Q: What does RPA+rSE@PBEsol//r2SCAN+rVV10 give for SiCl4 on a-SiO2 with 2.1 Me3SiO and 2.1 OH per nm² (molecular adsorbate, areal density 0.69 nm⁻²) (remark: not checked against measurements; one small patch, and a learned potential made the glass)?
A: The Ead (negative values indicate attraction to the surface) is -0.44 eV.